DFT results

With HSE06, we obtain for M'-type yttrium tantalate (strained +1.5% in shear between [010] and [100]) a nearest-neighbor distance averaged over all atoms of 1.971 Å, a shortest Ta–X distance (X in the first shell) of 1.864 Å and a longest Ta–X distance (X = first-shell neighbor) of 2.205 Å.